First-principles data

At the harmonic transition-state theory on optB88-vdW//rev-vdW-DF2 level, the reaction Ru(CH2CHCHCH2)(PhEt)* → Ru(CH2CHCHCH2)* + PhEt* on Ru(0001) precovered with 10.1 H per nm² (1.59 nm² cell, PhEt: ethylbenzene) (remark: the same calculation in rev-vdW-DF2 missed its lab check on clean surfaces' barriers; an adsorbate's ring lies on the surface, and has nearly left its metal; the search may have missed a lower arrangement of the layer; may be too fast, as any rise to the separated fragments isn't counted) shows a log10(k1/s⁻¹), forward step, T = 200 °C of 12.1, a log10(k1/s⁻¹), forward step, T = 300 °C of 12.3 and a log10(k1/s⁻¹), forward step, T = 400 °C of 12.5.
According to harmonic transition-state theory on rev-vdW-DF2, the reaction Al(hfac)(CH3)2* → Al(hfac)(CH3)* + CH3* on Rh(111) (hfac: hexafluoroacetylacetonate) (remark: this method missed its lab check on barriers; a bond is so stretched that an adsorbate may be little more than its pieces) has a log10(k1/s⁻¹), forward step, T = 200 °C of 11.5, a log10(k1/s⁻¹), forward step, T = 300 °C of 11.7 and a log10(k1/s⁻¹), forward step, T = 400 °C of 11.9.
According to harmonic transition-state theory on RPBE//rev-vdW-DF2, the reaction Ru(cyclo[C(CHCH3)CHCHCHCH])* → Ru* + cyclo[C(CHCH3)CHCHCHCH]* on Ru/Si-terminated CsCl-type RuSi(110) precovered with 12.3 Si per nm² (lateral cell area: 0.97 nm²) (remark: the surface itself rearranges) has a log10(k1/s⁻¹), forward step, T = 200 °C of 3.4, a log10(k1/s⁻¹), forward step, T = 300 °C of 5.3, a log10(k1/s⁻¹), forward step, T = 400 °C of 6.6 and a log10 kb (s⁻¹ per site, unit coverages) at 300 °C of 4.8.
At the harmonic transition-state theory on rev-vdW-DF2 level, SiBr2I(ads) → SiBrI(ads) + Br(ads) on tetragonal MoSi2(110) (Mo/Si termination) (remark: this method missed its lab check on barriers) shows a log10(k1/s⁻¹), forward step, T = 200 °C of 11.7, a log10(k1/s⁻¹), forward step, T = 300 °C of 11.9, a log10(k1/s⁻¹), forward step, T = 400 °C of 11.9 and a log10 kb (s⁻¹ per site, unit coverages) at 300 °C of 9.1.
According to harmonic transition-state theory on r²SCAN+rVV10//rev-vdW-DF2, the reaction Ru(tmm)(CO)* → Ru(tmm)* + CO* on Al/Ru-terminated RuAl(110) (tmm: trimethylenemethane) (remark: the same calculation in rev-vdW-DF2 missed its lab check on barriers; the slab's lower magnetic state isn't used) has a log10(k1/s⁻¹), forward step, T = 200 °C of 10.4, a log10(k1/s⁻¹), forward step, T = 300 °C of 10.8, a log10(k1/s⁻¹), forward step, T = 400 °C of 11.0 and a log10 kb (s⁻¹ per site, unit coverages) at 300 °C of 8.6.
According to harmonic transition-state theory on RPBE//rev-vdW-DF2, the reaction MoCp(CO)2(NO)* → Mo(cyclo[CCHCHCHCH])(CO)2(NO)* + H* on Mo(321) precovered with 10.8 NH per nm² (1.67 nm² cell) (remark: the surface itself rearranges; an adsorbed state may be short-lived; it may split as it lands; the barrier may be far too high, as the path may not begin at the reactant's lowest pose; may be too fast, as any rise to the separated fragments isn't counted) has a log10(k1/s⁻¹), forward step, T = 200 °C of -4.5, a log10(k1/s⁻¹), forward step, T = 300 °C of -1.5 and a log10(k1/s⁻¹), forward step, T = 400 °C of 0.7.
According to harmonic transition-state theory on optB88-vdW//rev-vdW-DF2, the reaction Ir(hfac)(CO)2* → Ir(hfac)(CO)* + CO* on Ir(211) precovered with 2.2 B per nm² (1.82 nm² cell, hfac: hexafluoroacetylacetonate) (remark: the same calculation in rev-vdW-DF2 missed its lab check on clean surfaces' barriers; may be too fast, as any rise to the separated fragments isn't counted) has a log10(k1/s⁻¹), forward step, T = 200 °C of 10.5, a log10(k1/s⁻¹), forward step, T = 300 °C of 11.0, a log10(k1/s⁻¹), forward step, T = 400 °C of 11.3 and a log10 of the probability of reaction per surface impingement from the gas at 300 °C of 0.0.
At the harmonic transition-state theory on optB88-vdW//rev-vdW-DF2 level, splitting of chemisorbed CH3CH(CH2)NC(CH3)NC(CH3)CH3 into adsorbed CH3C(CH3)NC(CH3)NCH(CH2)CH2 and a hydrogen adatom on Al-terminated NiAl(100) (remark: the same calculation in rev-vdW-DF2 missed its lab check on barriers) shows a log10(k1/s⁻¹), forward step, T = 200 °C of 1.6, a log10(k1/s⁻¹), forward step, T = 300 °C of 3.5, a log10(k1/s⁻¹), forward step, T = 400 °C of 4.8 and a log10 kb (s⁻¹ per site, unit coverages) at 300 °C of -2.8.
According to harmonic transition-state theory on optB88-vdW//rev-vdW-DF2, SiCl4(ads) → SiCl3(ads) + Cl(ads) on Si-terminated Mo3Si(110), PF3-precovered at 3.7 nm⁻² (lateral cell area: 1.35 nm²) (remark: the same calculation in rev-vdW-DF2 missed its lab check on clean surfaces' barriers; a lower path may have been missed; DFT didn't follow the whole path; may be too fast, as any rise to the separated fragments isn't counted) has a log10(k1/s⁻¹), forward step, T = 200 °C of 2.8, a log10(k1/s⁻¹), forward step, T = 300 °C of 4.4, a log10(k1/s⁻¹), forward step, T = 400 °C of 5.5 and a log10 of the reactive sticking coefficient at 300 °C, neglecting site blocking by the layer of -5.6.